Q: What does r2SCAN give for CsLaIn4I8 (P1)?
A: The r2SCAN electronic dielectric constant is 5.68.

Task: estimate the r2SCAN result for KCu3S2 (R-3m).
Answer: r2SCAN electronic dielectric constant 5.46